With HSE06+D3(BJ)//r2SCAN+rVV10, we obtain for the Cu_n cluster (n = 6) on Si(100)-(2×1) precovered with one NH2 + H pair per dimer, all NH2 on a single side of the dimer row (lowest-lying isomer found, unreacted with the support) (remark: the same calculation in r2SCAN+rVV10 missed its lab check; an atom lies within the surface; includes the cost of raising sunken adatoms to the surface; a larger cell may hold a lower, longer shape; rests on an intact structure that is metastable against reacting with the surface) an energy gain per atom on clustering of isolated adatoms (positive if clustering is favourable) of 0.77 eV.

Calculations on Sb 2-atom cluster supported on TiN(111) with a complete NH layer occupying the next layer of N sites (lowest-lying isomer found, unreacted with the support) with r2SCAN+rVV10 (remark: this method missed its lab check; an idealized termination) yield an energy gain per atom on clustering of isolated adatoms (positive if clustering is favourable) of 1.35 eV, a binding energy of one atom to the rest of the adsorbed cluster, relative to an isolated adatom (positive if bound) of 2.70 eV and a per-atom atomization energy of the supported cluster, to free atoms and the bare surface of 1.72 eV.